Formula; Symmetry; System; Functional; Remark; Mean atomic volume [Å³ per atom]
Cu2In3Au2; C2/m; -; HSE12; -; 18.6
MgTa₂Pt₄Zn; R-3m; -; PET-OMat-S (machine-learned potential); -; 16.4
HfPt₃Zn₂; P4/mmm; -; DFT-PBEsol; -; 15.0
Pu2Pt2Ge; P4/mbm; -; DFT (LDA); not the ground state; 19.9
Nb₂AgTe₄; P3m1; -; vdW-DF3-opt2; -; 25.9
WMo₃S₄Te₄; P-6m2; -; rev-vdW-DF2; -; 21.3
Ag2CdBr2I2; P1; -; optB88-vdW; -; 35.0
BeTl₂SiTe₄; Fmm2; -; DFT-PBEsol; -; 27.8
carbon disulfide (CS₂); Cmce; at a pressure of 2 GPa; r2SCAN+rVV10; -; 21.4
PtCd₈; I4/mmm; -; DFT-PBEsol; -; 19.4
C₆H₂B₂Cl₂Se₄; P-1; (001) biaxial strain, ε = -3%; r2SCAN+D3(BJ); -; 18.6
ordered ScAs₀.₅Sb₀.₅; R-3m; ordering with P2/m symmetry, 50% of pairs unlike; MACE-MPA-0 (machine-learned potential); -; 23.0